We ran a collision-limit estimate on CCSD(T)//PBE0-D3(BJ) on the gas-phase reaction Zr(NMe2)3(OAc) → Zr(NMe2)3 + OAc (remark: not checked against measurements; the program warned about an electronic state) and found that its upper bound on log10(k∞/s⁻¹) at 200 °C is -41.8, its upper bound on log10(k∞/s⁻¹) at 300 °C is -31.1 and its upper bound on log10(k∞/s⁻¹) at 400 °C is -23.6.
We ran harmonic transition-state theory on r2SCAN+rVV10//rev-vdW-DF2 on SiI3CH2CHCH2* → CH2CHCH2* + SiI3* on the Ni/Si-terminated NiSi(010) surface (b < a < c) (remark: the same calculation in rev-vdW-DF2 missed its lab check on barriers; only an estimate, as no saddle converged) and found that its lg(k_fwd/s⁻¹) at 200 °C is 6.2, its lg(k_fwd/s⁻¹) at 300 °C is 7.6, its lg(k_fwd/s⁻¹) at 400 °C is 8.6 and its log10 of the reaction probability per gas-surface collision at 300 °C is 0.0.
When the Ag_Mg defect in magnesium oxide (MgO) (charge +2, spin 1/2, about D4h symmetry, nucleus: O with 5 Mg at 2.11 to 2.13 Å and 1 Ag at 2.17 Å, 2.17 Å from the atom with the most spin, mean of 2 alike) is calculated with r2SCAN on HSE06 geometries (remark: in a test radical the isotropic part was over 25% off the all-electron value), the isotropic ¹⁷O hyperfine constant A_iso is -63.9 MHz and the A_dip(¹⁷O) (A∥ = A_iso + 2A_dip) is -39.1 MHz.
When a shorted capacitor of polar (Pca21) Hf0.5Zr0.5O2 (001) between O-ended RuO2(100) electrodes (8 cation planes thick, ordered alloy, rutile RuO2 strained to fit the film, abrupt single-domain model, polarization counted from cubic fluorite, with 1/2 O removed and 1/2 N added for each outermost cation at its top interface, polarized toward the top interface) is calculated with RPBE on r2SCAN+rVV10 geometries (remark: not checked against measurements; an electrode reconstructed; the film became distorted at an interface), the out-of-plane electric field in the film (negative when opposite to the polarization) is -9.5 MV/cm.
When Ge on Si's site next to interstitial H in β-Si3N4 (P63/m) (net spin 1 μB at charge -2 and 0 μB at charge -3, in a metastable form at charge -2) is calculated with r2SCAN meta-GGA (remark: it has rearranged away from the named sites; one charge is never the lowest (negative U); the pair isn't bound at some charges; this method missed its lab check), the E(2-/3-) - E_VBM is 3.93 eV and the E_CBM - E(2-/3-) is 1.06 eV.
We ran DFT (PBEsol) on F diffusion along the (10-12)[1-210] symmetric tilt grain boundary in hcp Ru (remark: the same calculation in r2SCAN missed its lab check) and found that its E_seg relative to the most stable bulk Ru site (negative = bound) is -1.17 eV.
We ran DFT-LDA on the SnS-type SnTe monolayer (at +2% strain along the zigzag axis with the other axis held, relaxed from a polar start) (remark: not checked against measurements; it has no polar well) and found that its armchair lattice constant is 4.436 Å, its lattice period along the zigzag axis is 4.525 Å, its vertical distance between the topmost and bottommost atoms is 3.09 Å, its polar displacement of the metal atoms along the armchair direction is 0.010 Å, its armchair component of the 2D stress (tension taken as positive) is 0.54 N/m and its stress along the zig-zag direction (2D, positive for tension) is 0.98 N/m.
We ran PBEsol ΔSCF on r2SCAN+rVV10 geometries on an O atom (in C2H3O2; bonded to C, and to Ga of the surface; one of 2 alike) of the adsorbed product of the step OH* + AcOH → OAc* + H2O on hydroxylated β-Ga2O3(010) surface with 5.8 terminal and 5.8 bridging OH groups per nm² (coverage 0.73 per nm²) (remark: its lab check passed, but had no case like this; the product may have lower forms) and found that its O 1s core ionization energy (relative to the vacuum level of the surface with no adsorbate, calibrated using one experimental peak) is 537.04 eV and its O 1s BE shift from the substrate signal is 1.27 eV.
When an ordered monolayer of the thiol C11H22S (R-SH → RS* + ½ H2, R = undec-10-enyl) on bare TiN(100) (3.2 molecules per nm², 2 per cell) is calculated with rev-vdW-DF2 (remark: this kind of calculation missed its lab check; such tilts were far too large), the average chain tilt angle with respect to the surface normal is 54.5 deg.
When the reaction Ir(hfac)(CO)2* → Ir(hfac)(CO)* + CO* on Ir(211) precovered with 2.2 Si per nm² (1.82 nm² cell, hfac: hexafluoroacetylacetonate) is calculated with harmonic transition-state theory on optB88-vdW//rev-vdW-DF2 (remark: the same calculation in rev-vdW-DF2 missed its lab check on clean surfaces' barriers; may be too fast, as any rise to the separated fragments isn't counted), the lg(k_fwd/s⁻¹) at 200 °C is 12.7, the lg(k_fwd/s⁻¹) at 300 °C is 12.8, the lg(k_fwd/s⁻¹) at 400 °C is 12.9 and the log10 of the reaction probability per gas-surface collision at 300 °C is 0.0.
We ran ωB97M-V/SMD//B3LYP-D4 on the second intermediate of Sn–O bond scission in SnF3–OSn(OH)3 (SnO2 cluster model) by aqueous H2O2 with an unbroken O–O bond (3 further explicit waters, etchant at 1 mol/L, a path on which the metal first binds the new group; at this point: with the bond whole and a new group other than water on the metal) and found that its Wiberg bond order between the central Sn and the leaving O is 0.42, its IAO atomic charge at the Sn centre is 2.08 e and its IAO partial charge of the leaving oxygen atom is -0.85 e.
We ran DD-r2SCAN on the Nb_Zr defect in monoclinic zirconia (net spin 0 μB at charge +1 and 1 μB at charge 0) and found that its E(+/0) - E_VBM is 4.13 eV and its E_CBM - E(+/0) is 1.88 eV.